According to rev-vdW-DF2, a neutral W interstitial in WMoSe2Te2 [P3m1] (under +2.25% of biaxial strain in the (0001) plane, 24-atom cell, from the pure elements) has an energy of formation of 4.34 eV.
At the DFT-PBEsol level, cubic Al4LaO12Y3 [Im-3m] shows an electron band mass of 0.47 m_0.
According to DFT (r2SCAN), rhombohedral ordered GaP0.5Sb0.5 [R3m] has a DOS within ~0.4 eV of EF of 0.038 states/eV per atom.
According to DFT-PBEsol, the (0001) surface plane of alpha-quartz GeO2 (9.5-Å-thick slab) has an ionization potential (IP) of 8.23 eV.
According to rVV10, a neutral Te vacancy (site 1 of 8) in HfTiGe2Te8 [Cm] (36-atom cell) has an avg. 1NN radial relaxation around the defect (+ outward, − inward) of -0.488 Å and a maximum host-atom displacement of 1.661 Å.
Measurements on Hf (P63/mmc) find a work function of 3.65 eV (polycrystal, preferred literature value). At the revPBE level, the (0001) surface plane of omega-phase Hf (16.2-Å-thick slab) shows a work function φ of 3.14 eV.
According to DFT-PBE, a two-dimensional crystal of trigonal HfSSe [P3m1] (N = 2 layers) has a harmonic mean of the directional hole effective masses of 0.209 m_0.
According to DFT (r2SCAN), the (010) surface plane of monoclinic CoFe3NiPd [Cm] (3.6-Å-thick slab) has a magnetization M of 2.07 μ_B/atom.
According to DFT-PBEsol, the (110) surface plane of cubic InN [F-43m] (7.1-Å-thick slab) has an ionization potential (IP) of 5.35 eV.
At the rVV10 level, substitutional manganese on the chromium site in rhombohedral Cl3Cr (1 out of 8) (remark: doubtful) shows a largest single-site spin moment (m_max) of 2.595 μ_B.
At the DFT-PBEsol level, tetragonal As2CaPd2 [I4/mmm] shows an average volume per atom of 18.6 A^3/atom.
Measurements on bulk AlP (F-43m) find a band gap of 2.52 eV (0 K, indirect). At the HSE06@PBE level, the (110) surface plane of cubic AlP (15.6-Å-thick slab) shows a calculated energy band gap of 1.97 eV.
At the DFT-PBEsol level, a two-dimensional crystal of Ge2S5Sc2 shows an ionization potential (IP) of 5.93 eV.
According to PBE0@PBE, the (11-20) surface plane of rhombohedral InLiO2 [R-3m] (4.8-Å-thick slab) has an ionization potential (IP) of 6.72 eV.
At the PET-OMat-S+D3(BJ) (machine-learned potential) level, orthorhombic ordered CsYCdTe0.5Se2.5 [Amm2] shows a formation enthalpy of -1.32 eV atom⁻¹.
According to DFT-PBE, substitutional phosphorus on the carbon site (site 3 of 10) in monoclinic C2SiTi [Cm] (1 out of 20) has a calculated largest spacing between adjacent energy levels near the Fermi level of 0.619 eV and a calculated energy gap between occupied and unoccupied states of 0.043 eV.
According to PBEsol+D3(BJ), the (100) surface plane of tetragonal ordered Ga0.2Al0.8P [I-4] (4.4-Å-thick slab) (remark: doubtful: it includes the strain energy of another functional's geometry) has a γ_surf of 1.44 J/m2.
In experiments on AlSb (zincblende, F-43m), the work function is 4.86 eV. At the r²SCAN+D3(BJ) level, a two-dimensional crystal of rhombohedral AlSb [R-3m] (N = 2 layers) shows a work function φ of 4.22 eV.
According to DFT-PBEsol, orthorhombic HfNTi [Pmn2_1] has a formation enthalpy of -1.40 eV atom⁻¹.
According to DFT-PBE, monoclinic ordered Mg0.25Zn0.25Cd0.25Hg0.25Se [Pm] has a B0 of 47 GPa.
According to PBE+D3(BJ), a two-dimensional crystal of 4H-S2Sn (N = 4 layers) has an energy of cleavage of 0.34 J/m2.
According to rev-vdW-DF2, orthorhombic ordered Sn0.5Ge0.5S0.5Se0.5 [Pmn2_1] has a formation enthalpy of -0.42 eV atom⁻¹.
At the DFT-PBEsol level, the (100) surface of GaInAlN3 [C2/m] (15.0 Å film) shows a γ_surf of 2.17 J/m2.
According to DFT-PBE, a neutral missing lanthanum atom in orthorhombic LaSb2 [Cmce] (calculated in a cell of 24 atoms) (remark: doubtful) has a DOS within ~0.4 eV of EF of 0.497 states/eV per atom.
According to RPBE, a neutral gallium antisite on the indium site in rhombohedral AsGaInN [R3m] (calculated in a cell of 28 atoms) has a DOS within ~0.4 eV of EF of 0.093 states/eV per atom.
At the DFT-PBE level, TaNbP2 [Pc] shows a formation enthalpy of -1.00 eV atom⁻¹.
According to DFT (r2SCAN), the (11-20) surface plane of trigonal AlSi2SrZn [P3m1] (8.3-Å-thick slab) (remark: doubtful: it includes the strain energy of another functional's geometry) has a γ_surf of 0.87 J/m2.
According to hybrid DFT (HSE06), a neutral missing sulfur atom in trigonal Hf3SSe5 [P3m1] (calculated in a cell of 36 atoms) (remark: doubtful: the moment doesn't fit the electron count, so bands are partly filled on this k-mesh) has a calculated energy gap between occupied and unoccupied states of 0.000 eV, a M_tot per cell of 1.5 μ_B and a largest single-site spin moment (m_max) of 0.196 μ_B.
Measurements on O2Zr (tetragonal, P42/nmc) find a smallest direct gap of 5.87 eV (film, nanostructure, 5 nm layers in Al2O3 nanolaminate, Al2O3 absorption subtracted, optical transmission and reflection). At the PBE0@PBE level, the (100) surface plane of tetragonal O2Zr [P4_2/nmc] (9.0-Å-thick slab) shows a calculated lowest direct band-gap energy E_dir of 5.708 eV.
At the DFT-PBE level, the (110) surface plane of Heusler Co2GaMn (8.1-Å-thick slab) shows a magnetization M of 1.22 μ_B/atom.
At the hybrid DFT (HSE06) level, substitutional arsenic on the selenium site in hexagonal MoSeTe [P-6m2] (x_As = 25%) shows a calculated energy gap between occupied and unoccupied states of 0.000 eV.
At the DFT-PBE level, Ag substituting for Zn (12-fold site) in Ta4Zn5 [I4/mmm] (10% Ag) shows an a-axis lattice constant of 9.297 Å, a cell parameter along the c axis of 3.455 Å, a mean dopant-site bond length (CN = 12) of 2.928 Å and a change in cell volume per atom of 1.162 %.